Simulation summary

Ti-for-Ni substitution at the (111) twin interface in MnP-type NiSi, solute on the Ni site 1.3 Å away from the interface plane, boundary area of 1.14 nm² per solute atom; r²SCAN (remark: not checked against measurements); segregation energy from a substitutional site in bulk NiSi (negative if bound): -0.84 eV
Mg solute at the Σ5(210)[001] STGB in bcc W, solute concentration at the boundary of 1 atom/0.90 nm²; r²SCAN (remark: only its sign was checked against measurements); Rice-Wang change in the work of separation per solute atom (negative if embrittling) (solute at its most stable site on either fracture surface): -2.04 eV; change in the work of separation per area (solute at its most stable site on either fracture surface): -0.36 J/m²